{"compound": "CH3F on Mo(110)", "method": "optB88-vdW//rev-vdW-DF2", "remark": "the same calculation in rev-vdW-DF2 missed its lab check on binding energies", "adsorption Gibbs free energy ΔG_ads(T, p) at T = 200 °C and p = 10 Pa, harmonic approximation [eV]": 0.66, "adsorption Gibbs free energy ΔG_ads(T, p) at T = 300 °C and p = 10 Pa, harmonic approximation [eV]": 0.86, "adsorption Gibbs free energy ΔG_ads(T, p) at T = 400 °C and p = 10 Pa, harmonic approximation [eV]": 1.06}